Calculated properties

Task: estimate the rev-vdW-DF2 result for a 4-layer stack of H-MoTe2 in AbA BcB CbC BcB stacking (stacking listed bottom to top, anions in uppercase) (remark: not checked against measurements).
Answer: lattice constant (fixed at the lone layer's) 3.523 Å, interlayer binding energy (per interface) 23.64 meV/Å², electrostatic potential step (vacuum above minus below) -58.7 mV and out-of-plane 2D polarization (positive upward) -0.520 pC/m

Q: What does HSE give for freestanding monolayer 2H-MoS2 with OH at the S site (remark: such values missed their lab check)?
A: The transition level above valence band (+1/0) is 1.52 eV, the transition level below conduction band (+1/0) is 0.70 eV, the transition level relative to the vacuum level (+1/0) is -4.86 eV, the transition level above valence band (0/-1) is 2.39 eV, the transition level below conduction band (0/-1) is -0.16 eV and the transition level relative to the vacuum level (0/-1) is -3.99 eV.

Q: What does HISS give for a Ga dangling bond with two As and one O back-bond near the Al2O3/cation-terminated In0.5Ga0.5As(001) interface (0.5 Å into the In0.5Ga0.5As from interface 2, the lower cation-terminated (001) face of In0.5Ga0.5As against Al2O3, total charge 0, reaction: Ga• + H2 → Ga-H + H) (remark: one path at one site in one model; the released atom ends up bonded, not free; not checked against measurements)?
A: The energy of the transition state relative to the neutral dangling bond alone and H2 in the gas is 1.09 eV, the energy of the final state relative to the neutral dangling bond alone and H2 in the gas is 0.94 eV and the reaction energy from separated reactants to separated products is 1.38 eV.

Q: What does transition-state theory on r2SCAN+rVV10 give for the ligand transfer O* + NbCl5 → O-NbCl4* + Cl*, which hands Cl to a top Hf atom (originally bonded to 6 O) on bare monoclinic HfO2(-111) (1.31 nm² cell) (remark: not checked against measurements; a higher saddle may lie on the way)?
A: The log10 of the rate constant of crossing the barrier in s⁻¹ (from the adsorbed state, 150 °C) is 7.7, the log10 of the rate constant of crossing the barrier in s⁻¹ (from the adsorbed state, 250 °C) is 8.6 and the log10 of the rate constant of crossing the barrier in s⁻¹ (from the adsorbed state, 350 °C) is 9.2.

Task: estimate the GGA-PBEsol result for perovskite BaTiO3 ((001) film at +2% biaxial strain, space group Amm2, pseudocubic axes a ≤ b) (remark: the same calculation in PBEsol on the r2SCAN+rVV10 structure missed its lab check).
Answer: optical permittivity along a 5.57, optical permittivity along b 5.57 and optical permittivity along c 6.16

Q: What does ωB97X-D3(BJ) give for an intermediate of the gas-phase ligand exchange ScCp2Cl + AlH3 → ScHCp2 + AlH2Cl (singlet, both breaking and forming bonds present)?
A: The entropy at 298 K and 1 bar relative to the separated reactants is -165.2 J/(mol K), the Sc-Al distance (additional bond between the two reactants) is 3.02 Å, the Sc-Al Mayer bond order (additional bond between the two reactants) is 0.22 and the total Hirshfeld charge on the first reactant's atoms is 0.16 e.

Q: What does r2SCAN ΔSCF on r2SCAN+rVV10 geometries give for a Cl atom (bonded to Ta of the surface) of reacted HCl (split into Cl (on Ta) and H (on Ta)) on bare cubic TaN(100), distorted (coverage 0.65 per nm²) (remark: its lab check passed, but had no case like this; the thin slab distorts; the surface is metastable, as it has a lower form; the slab is probably too thin, so it may be 0.4 eV off; other products may be lower)?
A: The core-level Cl 2p3/2 binding energy (from the Fermi level, calibrated to one measured line) is 198.43 eV.

Task: estimate the harmonic transition-state theory on optB88-vdW//rev-vdW-DF2 result for AlCl4* → AlCl3* + Cl* on the Al-terminated Al3Ti(110) surface (remark: the same calculation in rev-vdW-DF2 missed its lab check on barriers).
Answer: log10 of the forward rate constant in s⁻¹ (200 °C) 12.2, log10 of the forward rate constant in s⁻¹ (300 °C) 12.3, log10 of the forward rate constant in s⁻¹ (400 °C) 12.3 and log10 of the backward rate constant in s⁻¹ (300 °C, per site at unit coverages) 8.8

Q: What does r²SCAN give for merenskyite (PdTe2) (r2SCAN-optimized geometry) (remark: without dispersion, so weakly bound layers or chains may lie too far apart)?
A: The mean Fermi velocity is 8.17 ×10⁵ m/s.

Q: What does r2SCAN+rVV10 give for a shorted capacitor of wurtzite AlN (0001) between O-ended RuO2(101) electrodes (8 cation planes thick, rutile RuO2 strained to fit the film, single domain) (remark: not checked against measurements; an electrode reconstructed; an interface reacted)?
A: The out-of-plane zero-field polarization of the structure in the film's middle (counted from the layered hexagonal structure) is 131.0 μC/cm², the electric displacement field in the film's middle is 127.6 μC/cm² and the out-of-plane strain in the film's middle (relative to the bulk at the same in-plane lattice) is -0.4 %.

Q: What does r2SCAN+rVV10 give for dimethylaluminum chloride on clean Pd(111) (adsorbed without dissociation, 0.95/nm²) (remark: this method missed its lab check; partly dissociated, with a bond stretched by over 18%)?
A: The adsorption energy (against half a free [AlMe2Cl]2 molecule) is -1.54 eV.

Task: estimate the HISS result for K substituting for Ga in hexagonal GaN (spin state with total moment 0 μB for defect charge +2 and 1 μB for defect charge +1) (remark: the spin is unsure; may be a broken-symmetry spin state; such values missed their lab check).
Answer: vertical emission energy if radiative (electron capture at charge +2) 2.57 eV and vertical photoionization energy (hole release from charge +2) 1.49 eV

Task: estimate the LAK result for Ti_Hf in the TiN(001)/a-HfO2/TiN(001) stack with 5.2 excess O per nm² (in amorphous HfO2, 9.6 Å from the outermost electrode layer at interface 2, site with 7 O nearest neighbours, areal density 8.6×10¹³ cm⁻²) (remark: one site in one model).
Answer: charge state at the electrode's Fermi level 0.00 e, number of Bader electrons that the electrode gains from the defect -0.04 and Bader charge of the Ti atom 2.34 e

Q: What does LAK on r2SCAN geometries give for an O atom (bonded to 2 In and 1 Ga; 3.14 Å from the defect) at interstitial H (charge -1; as H on metal; nearest metals In at 1.9 Å, In at 2.2 Å, Ga at 2.6 Å, Ga at 2.6 Å and Zn at 2.8 Å) in amorphous InGaZnO4 (a-InGaZnO4) (remark: such values missed their lab check; a learned potential made the glass; usually not the lowest form at this charge)?
A: The quadrupole coupling C_Q of ¹⁷O is 5.02 MHz.

Task: estimate the ωB97X-D3(BJ) result for gaseous SnCl3(NHtBu)⁻ (doublet, anion of: (tert-butylamido)trichlorotin).
Answer: Hirshfeld charge on the Sn atom 0.39 e, least positive Hirshfeld charge on one Cl atom -0.39 e, most positive Hirshfeld charge on one Cl atom -0.32 e, Hirshfeld charge on the tert-butylamido ligand -0.32 e, Hirshfeld spin population on the Sn atom 0.46 and lowest Hirshfeld spin population on one Cl atom 0.10

Task: estimate the r2SCAN-D4//ωB97X-D3(BJ) result for gaseous WHCl2⁻ (quintet, anion of: dichlorohydridotungsten) (remark: the triplet is spin-contaminated, so the true gap may differ much).
Answer: electronic energy of the triplet relative to the quintet 0.46 eV